indium gallium zinc oxide (InGaZnO4) (#10), vacancy on the Zn sublattice adjacent to Al on the Zn site, host with row-type Ga–Zn order, defect in charge state q = -1 | r2SCAN (remark: such values missed their lab check) | initial-state O 1s binding-energy shift from the perfect crystal (mean over 2 atoms 4.3 Å from the defect's centre): -0.54 eV
zinc oxide (ZnO), Ir on the Zn site, charge state +3 | r2SCAN (remark: such values missed their lab check) | initial-state O 1s binding-energy shift from the perfect crystal (mean over 3 atoms 1.9 Å from the defect's centre): 3.11 eV | initial-state O 1s binding-energy shift from the perfect crystal (one atom 2.1 Å from the defect's centre, the lower in value of 2 sorts there): 1.93 eV | initial-state O 1s binding-energy shift from the perfect crystal (one atom 2.1 Å from the defect's centre, the higher in value of 2 sorts there): 2.03 eV
α-Al2O3, Rh interstitial defect, charge state -1 | r2SCAN (remark: such values missed their lab check) | initial-state O 1s binding-energy shift from the perfect crystal (one atom 2.9 Å from the defect's centre): -0.83 eV | initial-state O 1s binding-energy shift from the perfect crystal (one atom 3.0 Å from the defect's centre, the 4th highest in value of 4 sorts there): -0.88 eV | initial-state O 1s binding-energy shift from the perfect crystal (one atom 3.0 Å from the defect's centre, the 3rd highest in value of 4 sorts there): -0.41 eV | initial-state O 1s binding-energy shift from the perfect crystal (one atom 3.0 Å from the defect's centre, the 2nd highest in value of 4 sorts there): -0.24 eV | initial-state O 1s binding-energy shift from the perfect crystal (one atom 3.0 Å from the defect's centre, the highest in value of 4 sorts there): 0.01 eV | initial-state O 1s binding-energy shift from the perfect crystal (one atom 5.1 Å from the defect's centre): -0.77 eV
monoclinic ZrO2, Ga on the Zr site, charge state -1 | r2SCAN (remark: such values missed their lab check) | initial-state O 1s binding-energy shift from the perfect crystal (one atom 1.9 Å from the defect's centre): -0.26 eV | initial-state O 1s binding-energy shift from the perfect crystal (one atom 2.0 Å from the defect's centre, the lower in value of 2 sorts there): -0.34 eV | initial-state O 1s binding-energy shift from the perfect crystal (one atom 2.0 Å from the defect's centre, the higher in value of 2 sorts there): -0.26 eV | initial-state O 1s binding-energy shift from the perfect crystal (one atom 2.1 Å from the defect's centre, the lower in value of 2 sorts there): -0.37 eV | initial-state O 1s binding-energy shift from the perfect crystal (one atom 2.1 Å from the defect's centre, the higher in value of 2 sorts there): -0.26 eV | initial-state O 1s binding-energy shift from the perfect crystal (one atom 2.2 Å from the defect's centre): -0.32 eV